When Ti2AlN (space group P63/mmc) is calculated with G0W0 from r2SCAN, the G0W0 electron lifetime at 2 eV is 5.3 fs, the G₀W₀ IMFP for 2 eV electrons is 1.4 nm, the G₀W₀ IMFP for 5 eV electrons is 0.5 nm, the hot-hole lifetime at 2 eV (G0W0) is 5.3 fs and the hot-hole inelastic mean free path λh at 2 eV from one-shot GW is 1.8 nm.
When sigma-phase Ta2Al is calculated with G0W0 from r2SCAN, the G0W0 electron lifetime at 2 eV is 7.7 fs, the G₀W₀ IMFP for 2 eV electrons is 3.3 nm, the G₀W₀ IMFP for 5 eV electrons is 0.4 nm, the hot-hole lifetime at 2 eV (G0W0) is 5.0 fs and the hot-hole inelastic mean free path λh at 2 eV from one-shot GW is 0.8 nm.